DFT results

r2SCAN meta-GGA predicts that scheelite-type yttrium vanadate (at 300 K) has a cubic forces at classical thermal displacements percent of harmonic of 14, a four phonon percent of heat carrying phonons scattering of 3 and a tunnelling percent of conductivity of 6. r2SCAN meta-GGA gives CuInF6 in R-3 a nearest neighbours (Cu–F) of 1.88 Å and a nearest neighbours (In–F) of 2.08 Å.